DFT results

compound, space group, system, method, remark, result, lab value
BaSrNi₂Rh₄In₈, "P2/m, #10", -, r²SCAN, -, mass density 7.976 g cm⁻³; average distance from each atom to its closest neighbor 2.808 Å; lattice parameter along the a axis 7.794 Å; lattice parameter b 4.450 Å; c lattice constant 10.40 Å; β (conventional cell) 105.1 deg, -
MgPb2ZnS4, I-4, at 2 GPa, GGA-PBEsol, -, mass density 5.938 g cm⁻³; average distance from each atom to its closest neighbor 2.461 Å; min. Pb–1NN distance 2.831 Å; longest center-to-vertex distance in the Pb coordination polyhedron 2.882 Å, -
Sn₆AlGaN₂, "Amm2, #38", -, r²SCAN, -, mass density 6.772 g cm⁻³; average distance from each atom to its closest neighbor 2.522 Å; lattice parameter along the a axis 9.934 Å; lattice parameter b 3.250 Å; c lattice constant 12.71 Å; mean distance between the tin site and the 2 closest atoms 2.421 Å, -
Sc₄PdPtAl₂, "Pmm2, #25", -, r²SCAN, -, mass density 5.703 g cm⁻³; average distance from each atom to its closest neighbor 2.765 Å; lattice parameter along the a axis 3.390 Å; lattice parameter b 4.350 Å; c lattice constant 10.57 Å; mean distance between the scandium site and the 7 closest atoms 2.895 Å, -
Bi2Te3-type In₂Te₃, -, -, r²SCAN+D3(BJ), -, mass density 6.595 g cm⁻³; average distance from each atom to its closest neighbor 2.931 Å; lattice parameter along the a axis 4.268 Å; c lattice constant 29.33 Å; shortest distance between indium and a neighbouring atom 2.878 Å, "a = 4.27, c = 29.65 Å (tetradymite type, high-pressure phase); In2Te3 (F-43m): density 5.798 g/cm³ (X-ray)"
Pt₇Ir, "Fm3̄m, #225", -, GGA-PBEsol, -, mass density 21.71 g cm⁻³; average distance from each atom to its closest neighbor 2.762 Å; lattice parameter along the a axis 7.812 Å; mean distance between the iridium site and the 12 closest atoms 2.762 Å, -
Sn6Pb2TeSe7, I4/mmm, -, r²SCAN, -, mass density 6.550 g cm⁻³; average distance from each atom to its closest neighbor 3.005 Å; lattice parameter along the a axis 6.125 Å; c lattice constant 24.42 Å; mean distance between the lead site and the 6 closest atoms 3.078 Å, -
monoclinic Cu₂SiS₃, -, -, HSE, -, mass density 3.925 g cm⁻³; average distance from each atom to its closest neighbor 2.173 Å; lattice parameter along the a axis 6.338 Å; lattice parameter b 11.21 Å; c lattice constant 6.285 Å; β (conventional cell) 107.8 deg, "density 3.63 g/cm³ (low-temperature), a = 5.29, c = 10.156 Å (low-temperature form, 298 K, on the paper's own axes)"
TiNi₄Zn₂Ge, "P4/mmm, #123", -, r²SCAN, -, mass density 8.346 g cm⁻³; average distance from each atom to its closest neighbor 2.489 Å; lattice parameter along the a axis 4.110 Å; c lattice constant 5.724 Å; mean distance between the titanium site and the 14 closest atoms 2.688 Å, -
HfTa₂Mn₃, "I4/mmm, #139", I4/mmm atomic arrangement with 67% mixed pairs, GGA-PBEsol, -, mass density 13.65 g cm⁻³; average distance from each atom to its closest neighbor 2.638 Å; lattice parameter along the a axis 4.323 Å; c lattice constant 18.36 Å, -
Ti₃MoCo₂, "P3̄m1, #164", -, GGA-PBEsol, -, mass density 7.359 g cm⁻³; average distance from each atom to its closest neighbor 2.537 Å; lattice parameter along the a axis 4.240 Å; c lattice constant 10.36 Å; mean distance between the Co site and its first-shell neighbors 2.726 Å, -
LuNi2Ge2, I4/mmm, -, GGA-PBEsol, -, mass density 9.581 g cm⁻³; average distance from each atom to its closest neighbor 2.462 Å; lattice parameter along the a axis 3.949 Å; c lattice constant 9.728 Å; mean distance between the lutetium site and the 16 closest atoms 3.090 Å, -
Ru₅Al₆, "Immm, #71", -, r²SCAN, -, mass density 7.071 g cm⁻³; average distance from each atom to its closest neighbor 2.546 Å; lattice parameter along the a axis 4.177 Å; lattice parameter b 6.016 Å; c lattice constant 12.47 Å; mean distance between the Ru site and its first-shell neighbors 2.724 Å, -
TiPt2Al, Fm-3m, -, r²SCAN, -, mass density 12.70 g cm⁻³; average distance from each atom to its closest neighbor 2.703 Å; lattice parameter along the a axis 6.241 Å; mean distance between the titanium site and the 8 closest atoms 2.703 Å, -
Be4Mg2SeTe5, Cm, -, r²SCAN, -, mass density 4.425 g cm⁻³; average distance from each atom to its closest neighbor 2.437 Å; lattice parameter along the a axis 13.73 Å; lattice parameter b 4.115 Å; c lattice constant 11.82 Å; β (conventional cell) 115.7 deg, -
Sn₂Mg₃S₄Se, "R3m, #160", -, r²SCAN, -, mass density 3.202 g cm⁻³; average distance from each atom to its closest neighbor 2.546 Å; lattice parameter along the a axis 4.054 Å; c lattice constant 56.58 Å; mean distance between the tin site and the 4 closest atoms 2.826 Å, -
Ga₆AlP₆Sb, "R3m, #160", -, r²SCAN, -, mass density 4.173 g cm⁻³; average distance from each atom to its closest neighbor 2.375 Å; lattice parameter along the a axis 3.924 Å; c lattice constant 67.42 Å; mean distance between the phosphorus site and the 4 closest atoms 2.383 Å, -
MnRh₅Au₂, "I4/mmm, #139", -, GGA-PBEsol, not the ground state, mass density 14.12 g cm⁻³; average distance from each atom to its closest neighbor 2.630 Å; lattice parameter along the a axis 3.835 Å; c lattice constant 15.40 Å; mean distance between the gold site and the 12 closest atoms 2.795 Å, -
SiTe2, Pa-3, -, r²SCAN, -, mass density 5.985 g cm⁻³; average distance from each atom to its closest neighbor 2.790 Å; lattice parameter along the a axis 6.800 Å; mean distance between the silicon site and the 6 closest atoms 2.790 Å, "SiTe2 (CdI2 type, P-3m1): density 4.39 g/cm³ (pycnometry)"
VNi, "Amm2, #38", -, r²SCAN, -, mass density 7.753 g cm⁻³; average distance from each atom to its closest neighbor 2.480 Å; lattice parameter along the a axis 2.481 Å; lattice parameter b 12.72 Å; c lattice constant 4.465 Å; shortest distance between nickel and a neighbouring atom 2.479 Å, -
Zr₂MnIr₂RhAl₂, "P4̄m2, #115", -, GGA-PBEsol, -, mass density 10.76 g cm⁻³; average distance from each atom to its closest neighbor 2.679 Å; lattice parameter along the a axis 4.381 Å; c lattice constant 6.259 Å; mean distance between the rhodium site and the 8 closest atoms 2.718 Å, -
ScSb, "P4/mmm, #123", -, GGA-PBEsol, -, mass density 6.154 g cm⁻³; average distance from each atom to its closest neighbor 3.089 Å; lattice parameter along the a axis 3.428 Å; c lattice constant 3.828 Å; mean distance between the scandium site and the 12 closest atoms 3.202 Å, -
In₃Al₂PSb₄, "C2, #5", -, r²SCAN, -, mass density 4.982 g cm⁻³; average distance from each atom to its closest neighbor 2.591 Å; lattice parameter along the a axis 13.89 Å; lattice parameter b 6.261 Å; c lattice constant 9.868 Å; β (conventional cell) 134.6 deg, -
AgAlSe₂, "R3m, #160", -, r²SCAN, -, mass density 4.850 g cm⁻³; average distance from each atom to its closest neighbor 2.414 Å; lattice parameter along the a axis 4.087 Å; c lattice constant 20.79 Å; mean distance between the silver site and the 4 closest atoms 2.597 Å, "AgAlSe2 (chalcopyrite, I-42d): density 5.07 g/cm³ (X-ray)"
BaCa₃Ni₆Cu₂, "R3m, #160", -, r²SCAN, -, mass density 6.330 g cm⁻³; average distance from each atom to its closest neighbor 2.680 Å; lattice parameter along the a axis 5.172 Å; c lattice constant 25.03 Å; mean distance between the nickel site and the 12 closest atoms 2.798 Å, -
CoIr₃, "Pm3̄m, #221", (001)-plane biaxial strain: -1.2%, r²SCAN, -, mass density 20.01 g cm⁻³; average distance from each atom to its closest neighbor 2.632 Å; min. Ir–1NN distance 2.632 Å; longest center-to-vertex distance in the Ir coordination polyhedron 2.662 Å; strain along the (001) plane normal 1.051 %, -
Hf₄Se₃S, "C2, #5", -, r²SCAN, -, mass density 10.85 g cm⁻³; average distance from each atom to its closest neighbor 2.664 Å; lattice parameter along the a axis 4.970 Å; lattice parameter b 12.18 Å; c lattice constant 4.969 Å; β (conventional cell) 90.18 deg, -
ZrCrNb₂C₄, "C2/m, #12", -, GGA-PBEsol, -, mass density 7.200 g cm⁻³; average distance from each atom to its closest neighbor 2.173 Å; lattice parameter along the a axis 10.33 Å; lattice parameter b 3.154 Å; c lattice constant 5.415 Å; β (conventional cell) 99.61 deg, -
La₂TbAg, "P4/mmm, #123", -, GGA-PBEsol, -, mass density 7.783 g cm⁻³; average distance from each atom to its closest neighbor 3.301 Å; lattice parameter along the a axis 3.715 Å; c lattice constant 8.418 Å; shortest distance between silver and a neighbouring atom 3.231 Å, -
BeCu2SnSe4, Fmm2, -, r²SCAN, -, mass density 5.503 g cm⁻³; average distance from each atom to its closest neighbor 2.340 Å, -
Ir₂O₂BrCl₃, "C2, #5", -, r²SCAN+rVV10, -, mass density 6.637 g cm⁻³; average distance from each atom to its closest neighbor 2.149 Å; lattice parameter along the a axis 5.207 Å; lattice parameter b 11.13 Å; c lattice constant 5.211 Å; β (conventional cell) 93.16 deg, -
CoGe₂, "P4₂/mnm, #136", -, r²SCAN, -, mass density 6.841 g cm⁻³; average distance from each atom to its closest neighbor 2.281 Å; lattice parameter along the a axis 5.638 Å; c lattice constant 3.118 Å; shortest distance between cobalt and a neighbouring atom 2.281 Å, CoGe2 (face-centered orthorhombic): density 7.5 g/cm³